1. tetragonal CaCO(100) surface (space group I4mm), 3.6 Å film: GGA-PBEsol density of states within about 0.2 eV of the Fermi level 0.316 states/eV per atom
2. Sc2GaPO7 (space group Cm): GGA-PBEsol (remark: doubtful: it includes the strain energy of another functional's geometry) energy of mixing from Ga3PO7 and Sc3PO7 in the R3m structure -18.96 meV/atom
3. rammelsbergite (NiAs2) (space group Pnnm), (100) surface, 4.7 Å film: GGA-PBEsol work function 4.88 eV
4. monoclinic bismuth tetratitanate (space group C2/m), neutral titanium self-interstitial, 34-atom cell: GGA-PBE largest shift of a host atom 2.331 Å